OFR2 gives Ga5PAs3Sb (space group R3m) a calculated gap between filled and empty levels of 0.000 eV.
r²SCAN+rVV10 predicts that a neutral vacancy on the S sublattice (site 4 of 4) in Mg3Pb4S7 (space group R-3m) (42-atom cell) has a calculated gap between filled and empty levels of 0.000 eV.
PBEsol predicts that Au substituting for Cd (site 2 of 2) in Cd5HgSe6 (space group P31m) (1 in 15) has a calculated gap between filled and empty levels of 0.000 eV.
PBEsol predicts that a Fe substitutional on vanadium in ilmenite-type CuVO3 (space group R-3) (1 in 8) has a calculated gap between filled and empty levels of 0.263 eV.
r²SCAN0 gives a neutral Te antisite on the Pb site (next to 6 Se) in Pb8SSe6Te (space group Cmmm) (32-atom cell) (remark: doubtful: the moment doesn't fit the electron count, so bands are partly filled on this k-mesh) a calculated gap between filled and empty levels of 0.000 eV, a net spin moment of the cell of 1 μB and a largest spin moment on one atom of 0.523 μB.
HSE06 gives a neutral vacancy on the Ca sublattice in Na3Ca3InP4 (space group P63mc) (44-atom cell) a calculated gap between filled and empty levels of 0.000 eV.
r2SCAN predicts that a vanadium substitutional on Cd (site 3 of 4) in Cd4Hg3Te7 (space group C2) (1 in 8) has a calculated gap between filled and empty levels of 0.000 eV.
GW (G0W0@r²SCAN) gives Cd substituting for Sn in ilmenite-type ZnSnO3 (space group R-3) (7.14% Cd) a calculated gap between filled and empty levels of 1.663 eV.